Formula  Case  Theory  Remark  Result
fluorinated bixbyite In2O3(111) surface (3.4 bridging F/nm²)  Si atom (in C3H9Si; bonded to 3 C, and to F of the surface) of reacted SiMe3Cl (split into C3H9FSi (with F from the slab, with no bond to the surface) and Cl (on In)), at a coverage of 0.56/nm²  r2SCAN+rVV10  other products may be lower  interatomic distance between bonded Si and C atoms 1.85 Å; length of the Si-F bond to the substrate 1.66 Å; height above the topmost non-hydrogen atom of the adsorbate-free surface 1.8 Å
bare hexagonal La2O3(0001)  Si atom (in C3H9Si; bonded to 3 C, and to O of the surface) of reacted SiMe3Cl (split into C3H9Si (on O) and Cl (on La)), coverage 0.83 per nm²  r2SCAN+rVV10  other products may be lower  interatomic distance between bonded Si and C atoms 1.87 Å; length of the Si-O bond to the substrate 1.65 Å; height above the topmost non-hydrogen atom of the adsorbate-free surface 2.0 Å